| formula | symmetry | system | theory | remark | axial ⁹¹Zr hyperfine coupling b (A∥ = a + 2b) [MHz] |
|---|---|---|---|---|---|
| monoclinic ZrO₂ | - | nearest-neighbor Sc_Zr–Al_Zr pair, charge -1, spin 1/2, about C1 symmetry, nucleus: Zr with 7 O at 2.06 to 2.31 Å, 4.01 Å from the atom with the most spin | DD-PBE0 on HSE06 geometries | this charge is never the stable one; the isotropic part lacks core polarization | -0.18 |
| HfZrO₄ | Pc | Au_Hf, polar orthorhombic phase, Hf and Zr in alternate (001) planes, charge -2, spin 1/2, about C1 symmetry, nucleus: Zr with 7 O at 2.05 to 2.23 Å, 3.44 Å from the atom with the most spin | r²SCAN on HSE06 geometries | hardly checked against measurements for such a metal; the isotropic part lacks core polarization; in a test radical the isotropic part was over 25% off the all-electron value | -0.28 |
| low quartz (SiO₂) | - | nearest-neighbor Zr_Si–Zr_Si pair, charge -1, spin 1/2, about C1 symmetry, nucleus: Zr with 4 O at 1.93 to 1.97 Å, part of the defect, 3.06 Å from the atom with the most spin | DD-PBE0 on HSE06 geometries | hardly checked against measurements for such a metal; a lower, rearranged state exists; the orbital term is left out, and may be large; the isotropic part lacks core polarization | -15.3 |
| A-La₂O₃ | - | nearest-neighbor Zr_La–N_O pair, charge +3, spin 1/2, on the O site with 4 La at a mean 2.39 Å, about C1 symmetry, nucleus: Zr with 5 O at 2.08 to 2.17 Å and 1 N at 2.25 Å, part of the defect, 2.25 Å from the atom with the most spin | PBEsol on HSE06 geometries | the isotropic part lacks core polarization | -1.93 |